Simulation summary

an isolated neutral Ca–Zn atom pair (for the lowest-energy unrestricted determinant found) was studied in scalar-relativistic r2SCAN, where its expectation value of S² (0.5 Å apart) equals 2.02, its expectation value of S² (0.6 Å apart) equals 2.01, its expectation value of S² (0.7 Å apart) equals 2.01, its expectation value of S² (0.8 Å apart) equals 2.01, its expectation value of S² (0.9 Å apart) equals 2.01 and its expectation value of S² (1 Å apart) equals 2.01.
Within RPBE//r2SCAN+rVV10, the reaction CH3* + H* → CH4(g) (recombinative desorption) at two bonded surface atoms (Si-CH3 and Ge-H) on otherwise H-covered Si(110) (1.25 nm² cell) (remark: r2SCAN+rVV10 missed its lab check on barriers; a higher saddle may lie on the way) is found to have an activation barrier of 2.45 eV and a reverse barrier (from the adsorbed products) of 1.51 eV.
an O vacancy with added NH near the interface of amorphous Al2O3 on bixbyite In2O3(001) (z = 0.1 Å into amorphous Al2O3, with z = 0 at interface 1) was studied in HISS (remark: one site in one model; a nearby site is lower; a lower state of another sort isn't counted; a lower structure may be missing; not checked against measurements), where its passivation reaction energy (negative if exothermic) exchanging atoms with N2 molecules and H2 molecules (Fermi level at mid-gap of bixbyite In2O3) equals 1.90 eV and its passivation reaction energy (negative if exothermic) from NH3, releasing H2 (Fermi level at mid-gap of bixbyite In2O3) equals 3.12 eV.
Within LAK on r2SCAN geometries, an O atom (bonded to 1 In and 2 Ga at 1.82 to 2.10 Å) (the higher in coupling of 2 such) in reduced-density amorphous InGaZnO4 (ρ = 4.75 g cm⁻³) (pristine, quenched model 4) (remark: such values missed their lab check; a learned potential made the glass) is found to have a quadrupole coupling C_Q of ¹⁷O of 5.17 MHz.